Simulation summary

We ran transition-state theory on r2SCAN+rVV10 on the reaction Mo(CO)6 → Mo(CO)5* + CO* at a full inhibitor layer of hexanethiol (bound by HexSH → C6H13* + S* + ½ H2; 2.6 per nm²) on clean (110) surface of molybdenum (1.54 nm² cell, gas at 10 Pa) (remark: not checked against measurements; from a constrained structure, not a true saddle; other bonds change too; the inhibitors move aside, over an unknown barrier; the product can fall back, so it assumes a further step that takes 1 s; the top may be a constrained point on the way into the layer; with estimated vibrations) and found that its log10 of the net rate per site in s⁻¹, ignoring competing reactions (150 °C) is -1.7, its log10 of the net rate per site in s⁻¹, ignoring competing reactions (250 °C) is -1.8 and its log10 of the net rate per site in s⁻¹, ignoring competing reactions (350 °C) is -2.6.
When the reaction [C6H5N]H* + HfCl4 → [C6H5N]HfCl3* + HCl at a full inhibitor layer of aniline (bound by aniline → C6H6N* + ½ H2; 4.5 per nm²), less one molecule per cell, on clean (100) surface of TiN (1.78 nm² cell, gas at 10 Pa) is calculated with transition-state theory on rev-vdW-DF2//r2SCAN+rVV10 (remark: not checked against measurements; from a constrained structure, not a true saddle; the products lie above the transition state; with estimated vibrations), the log10 of the net rate per site in s⁻¹, ignoring competing reactions (150 °C) is -11.2, the log10 of the net rate per site in s⁻¹, ignoring competing reactions (250 °C) is -8.8 and the log10 of the net rate per site in s⁻¹, ignoring competing reactions (350 °C) is -7.2.
When the reaction MoCl5 → MoCl4* + Cl* at a full inhibitor layer of aniline (bound by aniline → C6H6N* + ½ H2; 1.9 per nm²), less one molecule per cell, on clean (0001) surface of ruthenium (1.57 nm² cell, gas at 10 Pa) is calculated with transition-state theory on r2SCAN+rVV10 (remark: not checked against measurements; an unconfirmed saddle; other bonds change too; the product can fall back, so it assumes a further step that takes 1 s; with estimated vibrations), the log10 of the net rate per site in s⁻¹, ignoring competing reactions (250 °C) is 4.0, the log10 of the net rate per site in s⁻¹, ignoring competing reactions (400 °C) is 3.4 and the log10 of the net rate per site in s⁻¹, ignoring competing reactions (550 °C) is 3.0.
We ran transition-state theory on optB88-vdW//r2SCAN+rVV10 on the reaction O-H* + MoOCl4 → O-MoOCl3* + HCl at a full inhibitor layer of ethanol (bound by EtOH + OH* → C2H5O* + H2O; 5.4 per nm²) on amorphous Al2O3 with 7.2 OH per nm² (1.11 nm² cell, gas at 10 Pa) (remark: not checked against measurements; an unconfirmed saddle; one patch of a glass that a learned potential made; the separated products may be too high; the slab has a lower form; with estimated vibrations) and found that its log10 of the net rate per site in s⁻¹, ignoring competing reactions (250 °C) is 1.5, its log10 of the net rate per site in s⁻¹, ignoring competing reactions (400 °C) is 1.1 and its log10 of the net rate per site in s⁻¹, ignoring competing reactions (550 °C) is 1.0.
We ran transition-state theory on optB88-vdW//r2SCAN+rVV10 on the reaction N-H* + Hf(NMe2)4 → N-Hf(NMe2)3* + HNMe2 (Hf(NMe2)4 = tetrakis(dimethylamido)hafnium) at a full inhibitor layer of butanal (bound by butanal → C4H8O*; 0.9 per nm²) on a-Si3N4 surface bearing 4.3 NH2 groups and 4.3 NH groups per nm² (1.16 nm² cell, gas at 10 Pa) (remark: not checked against measurements; its edge-sharing tetrahedra may be unusually reactive; one patch of a glass that a learned potential made; the slab has a lower form; with estimated vibrations) and found that its log10 of the net rate per site in s⁻¹, ignoring competing reactions (150 °C) is 3.8, its log10 of the net rate per site in s⁻¹, ignoring competing reactions (250 °C) is 1.9 and its log10 of the net rate per site in s⁻¹, ignoring competing reactions (350 °C) is 0.4.
We ran transition-state theory on optB88-vdW//r2SCAN+rVV10 on the reaction O-[C5H13O2Si]* + MoO2Cl2 → O-MoOCl2(O[C5H13O2Si])* at a full inhibitor layer of trimethoxy(propyl)silane (bound by Si(nPr)(OMe)3 + H* → SiC5H13O2* + CH4O; 2.0 per nm²), less one molecule per cell, on amorphous TiO2 with 4.1 OH per nm² (1.46 nm² cell, gas at 10 Pa) (remark: not checked against measurements; from a constrained structure, not a true saddle; one patch of a glass that a learned potential made; other bonds change too; the product can fall back, so it assumes a further step that takes 1 s; with estimated vibrations) and found that its log10 of the net rate per site in s⁻¹, ignoring competing reactions (250 °C) is -6.2, its log10 of the net rate per site in s⁻¹, ignoring competing reactions (400 °C) is -7.9 and its log10 of the net rate per site in s⁻¹, ignoring competing reactions (550 °C) is -8.9.
We ran transition-state theory on optB88-vdW//r2SCAN+rVV10 on the reaction SiH4 → SiH3* + H* on bare Ge(100) slab with buckled Ge–Ge dimers in p(2×2) periodicity (1.28 nm² cell, gas at 10 Pa) (remark: r2SCAN+rVV10 missed its lab check on sticking probabilities; a lower path may exist; the product can fall back, so it assumes a further step that takes 1 s) and found that its log10 of the net rate per site in s⁻¹, ignoring competing reactions (150 °C) is -2.8, its log10 of the net rate per site in s⁻¹, ignoring competing reactions (250 °C) is -1.9, its log10 of the net rate per site in s⁻¹, ignoring competing reactions (350 °C) is -1.5 and its log10 of the net rate per site in s⁻¹, ignoring competing reactions (450 °C) is -2.4.
When the reaction W(CO)6 → W(CO)5* + CO* on clean (110) surface of tungsten (1.13 nm² cell, gas at 10 Pa) is calculated with transition-state theory on r2SCAN+rVV10 (remark: this method missed its lab check on sticking probabilities; a lower path may exist; other bonds change too; the adsorbed molecule has a nearly broken bond), the log10 of the net rate per site in s⁻¹, ignoring competing reactions (150 °C) is 4.1, the log10 of the net rate per site in s⁻¹, ignoring competing reactions (250 °C) is 4.1, the log10 of the net rate per site in s⁻¹, ignoring competing reactions (350 °C) is 4.0 and the log10 of the net rate per site in s⁻¹, ignoring competing reactions (450 °C) is 3.8.